Computed values

Ba<sub>5</sub>GaBr<sub>5</sub> (space group C2/m)
functional: r2SCAN+rVV10
worst-axis ρ<sub>0λ</sub>: 187 ×10⁻¹⁶ Ω m²

LiLuMnO3 (space group Cmcm)
functional: r2SCAN+U
average Bader charge of Li: 0.89 e
average Bader charge of Lu: 2.16 e
average Bader charge of Mn: 1.34 e
average Bader charge of O: -1.47 e

La2GaTe (space group Cmcm)
functional: r2SCAN+rVV10
elastic constant C<sub>44</sub>: 19.8 GPa
elastic constant C<sub>55</sub>: 66.4 GPa
elastic constant C<sub>66</sub>: 21.0 GPa

Cr3RhB3 (space group Cmcm)
functional: r²SCAN
number of electrons in occupied 3d states per Cr atom: 5.0
chromium 3d band centre (filled states only, Fermi level at zero): -2.41 eV
number of electrons in occupied 4d states per Rh atom: 8.1
rhodium 4d band centre (filled states only, Fermi level at zero): -3.78 eV
number of electrons in occupied 2p states per B atom: 2.6
boron 2p band centre (filled states only, Fermi level at zero): -4.85 eV